DFT results

compound; space group; case; theory; remark; result
BaPd2Au; #166; -; DFT-r2SCAN; -; "electronic DOS in a window of about ±0.2 eV centered on the Fermi energy 0.328 states/eV per atom; mean carrier speed at the Fermi energy 8.547 10⁵ m/s; Drude plasma energy ħω_p averaged over directions 5.170 eV; ab-plane unscreened plasma frequency 6.073 eV; bare c-axis plasma frequency ω_p,c 2.535 eV; ρ × λ (directional average) 16.60 10⁻¹⁶ Ω m²"
Sn5SSe3Te; R3m; +1.5% uniaxial strain along [0001]; DFT-r2SCAN; -; cell volume per atom 28 Å³/atom
KBiZr2O6; #99; -; DFT (LDA); doubtful: it includes the strain energy of another functional's geometry; formation enthalpy -2.9 eV/atom
TiNb2Pt; #40; -; DFT-r2SCAN; -; "a-axis lattice constant 5.136 Å; length of lattice vector b 7.244 Å; cell parameter along the c axis 7.223 Å; D_calc 10.60 g/cm^3; mean NN distance 2.626 Å"
PbCd2ZnSe4; #6; -2.4% biaxial strain in the (001) plane; SevenNet-0 (machine-learned potential); -; "E_strain 5.812 meV atom⁻¹; direction-averaged in-plane stress σ_ip (positive for tension) -1.309 GPa"
Ca4BiTe2Br; I4/mmm; -; DFT-PBEsol; -; "directional harmonic mean hole mass ⟨1/m_h*⟩⁻¹ 0.399 mₑ; G_VRH 22.20 GPa; Young's modulus E in the Hill approximation 55.16 GPa; elastic stiffness coefficient c11 88.64 GPa; elastic stiffness coefficient c12 12.85 GPa"
KS; Immm; -; TM; -; computed bandgap energy 1.6 eV
Ba2Sc2O5; #123; -; MACE-MPA-0 (machine-learned potential); -; formation enthalpy -3.2 eV/atom
CaCu2Zn2B; #123; on the lattice of CaRu2Zn2B; DFT-r2SCAN; -; ρ_0 × λ (∥ c) 37.30 10⁻¹⁶ Ω m²
TiV2Mo9; #71; -; DFT-r2SCAN; -; formation enthalpy -0.1 eV/atom
MgCdZn3Se5; #44; -; AM05; -; cell volume per atom 24 Å³/atom
Hg2GeTe4; #82; -; DFT-PBEsol; -; cell volume per atom 32 Å³/atom